Crystal; System; Theory; Remark; Result
F_i in a-In2O3; fluoride site at q = -1, F–In bond lengths 2.11 and 2.28 Å, Fermi level at the CBM, referenced to ½F2; HISS; "a learned potential made the glass; not checked against measurements; one site in one model"; formation energy in charge state -1 -2.95 eV
MgO; Se_O defect; r2SCAN with HSE06 band edges; such peaks were too low in GaN; emission peak energy for radiative electron capture in charge state +1 4.39 eV
clean Cu(111) surface; As atom (bonded to 3 H, and to Cu of the surface) of intact adsorbed AsH3, at a coverage of 1.14/nm²; r2SCAN ΔSCF on r2SCAN+rVV10 geometries; not checked against measurements; "work-function-corrected As 3d5/2 binding energy shift vs. As with 3 bonded H neighbours in AsH3 vapour (Φ of the adsorbate-free surface added) -1.37 eV; As 3d5/2 binding-energy shift excluding final-state relaxation, with the pre-adsorption surface work function added (reference: As bonded to 3 H in gas-phase AsH3) 1.81 eV; As 3d5/2 binding-energy shift due to final-state effects, relative to arsenic bonded to 3 hydrogen atoms in gaseous AsH3, after adding the work function of the surface without adsorbates -3.18 eV"
Ni-substituted polar orthorhombic ZrO2 with Ni on 6.25% of cation sites and 3.12% of the O sites vacant to compensate it; zero pressure, single Zr30Ni2O62 SQS realization, uniform (no nucleation or domain walls) switching through the tetragonal phase; HSE06 on r2SCAN+rVV10 geometries; -; computed energy band gap (at the transition state) 4.48 eV
electron-attachment-induced CF3 loss from gas-phase P(CF3)2 giving P(CF3)⁻; -; r2SCAN-D4//ωB97X-D3(BJ); not checked against measurements; thermochemical threshold at 0 K 0.84 eV
zinc-blende ZnS(110), with one H2S for each top Zn, a third of them split into SH and H; "surface S atom (bonded to H and Zn, and to Hf of the adsorbate; accepting an H bond from S, donating an H bond to S; level with the adsorbate-free surface's top heavy atom) beside the adsorbed product of the step S-H* + Hf(NMe2)4 → S-Hf(NMe2)3* + HNMe2, at a coverage of 0.82/nm²"; r2SCAN ΔSCF on r2SCAN+rVV10 geometries; "its lab check passed, but had no case like this; the surface is metastable, as it has a lower form; the product may have lower forms"; "S 2p3/2 XPS binding energy referred to the vacuum level of the surface before adsorption and calibrated to a single measured peak 166.64 eV; ΔBE(S 2p3/2) vs. the substrate peak 0.27 eV; S 2p3/2 BE shift from the substrate line (initial-state part only) -0.26 eV; screening component of the substrate-referenced sulfur 2p3/2 binding-energy shift 0.53 eV"
H-precovered 4H-SiC(000-1) surface with bilayer steps, bare only where the reaction needs open sites; "reaction SiH2(g) → SiH2* (addition to dangling bonds; the Si atom bridges the two sites) at an atom of a step's edge and a top atom bonded to it (bare Si and bare C), 2.62 nm² surface cell"; r2SCAN+rVV10; -; "Si-Si bond length of the newly formed bond in the product 2.27 Å; product-state bond length of the newly formed Si–C bond 1.90 Å"
GaN(0001), with three Cl for every four top Ga atoms; etch step *GaCl2 + *N + HF(g) + HF(g) → *GaCl2-F + *N-H + HF(g) (HF splitting its H-F bond over GaCl2 and N, with a second HF as the proton's relay), 1.05 nm² surface cell; ωB97M-V//r2SCAN+rVV10; "not checked against measurements; a higher saddle may lie on the way; other bonds change too; the polar slab has an unscreened field; the product isn't quite the equation's; the saddle covers only a later part of the step; the saddle covers only part of the step"; reverse barrier from an intermediate 0.84 eV
amorphous SiO2 with 4.1 OH per nm²; "reaction [C7H17NO2Si]H* + Ru(EtCp)2 → [C7H17NO2Si]Ru(EtCp)* + EtCpH (Ru(EtCp)2 = bis(ethylcyclopentadienyl)ruthenium) at a full inhibitor layer of (3-aminopropyl)triethoxysilane (bound by APTES + H* → SiC7H18NO2* + C2H6O; 1.4 per nm²), 1.45 nm² cell, gas at 10 Pa"; transition-state theory on HSE06-D3(BJ)//r2SCAN+rVV10; "not checked against measurements; an unconfirmed saddle; one patch of a glass that a learned potential made; the slab has a lower form; with estimated vibrations"; log10[k(250 °C)/s⁻¹] for the adsorbed precursor state reacting -15.9
bond scission in MoO(HCl)(NH)Cl3* to give MoO(NH)Cl3* and HCl* on a β-Mo2N(001) slab terminated by Mo and N atoms; -; rev-vdW-DF2; this method puts whole depositions too far uphill; ΔE of reaction with adsorbates at infinite separation -1.42 eV
loss of one Cl atom from adsorbed Nb(CH3)2Cl to the surface, forming Nb(CH3)2* and Cl*, on Si-terminated NbSi2(10-12); -; rev-vdW-DF2; "this method missed its lab check; the surface itself rearranges"; E_a from the adsorbed reactant 0.67 eV
NaCl-type MgO with 1 Be substituted for Mg per 16 formula units; biaxially strained (111) film, ε = 0%, space group R3m; r2SCAN+rVV10; not checked against measurements; computed energy band gap 5.59 eV
HfCl4 adsorption on SH- and H-covered Ge(100)-2×1, one SH and one H per dimer, all SH on the same side of the row; molecularly adsorbed at 0.78 per nm²; r2SCAN+rVV10; -; "shortest Hf(adsorbate)-S(surface) bond length 2.82 Å; largest change in Hf–Cl bond distance upon adsorption 0.102 Å"
gas-phase oxidative addition MoCp2 + H2 → MoH2Cp2; -; ωB97X-D3(BJ); -; "ΔS_rxn at 298 K and 1 bar -148.3 J/(mol K); zero-point vibrational energy contribution to the heat of reaction 24.6 kJ mol⁻¹"
amorphous InGaZnO4 of low density (4.75 g/cm³); "O atom (bonded to 1 Ga and 3 Zn; 3.69 Å from the defect) at interstitial H (charge -1; as a hydroxyl; nearest metals Zn at 2.4 Å, Zn at 2.4 Å, Zn at 2.5 Å, Zn at 2.5 Å and Ga at 2.6 Å)"; LAK on r2SCAN geometries; "such values missed their lab check; a learned potential made the glass; it may ionize in a larger cell; metals trap two of the electrons, and in HSE06 such forms are almost never as stable as charge +1"; oxygen-17 quadrupolar coupling C_Q 1.80 MHz
free pair of neutral chlorine and selenium atoms; lowest electronic state found, classical scattering, repulsive part of the potential, Cl projectile on a stationary Se target, lab-frame energy; scalar-relativistic r2SCAN; not checked against measurements; "stopping cross section due to elastic nuclear collisions at 145 eV 234 eV Å²; stopping cross section due to elastic nuclear collisions at 435 eV 411 eV Å²; stopping cross section due to elastic nuclear collisions at 1449 eV 671 eV Å²; stopping cross section due to elastic nuclear collisions at 4347 eV 966 eV Å²"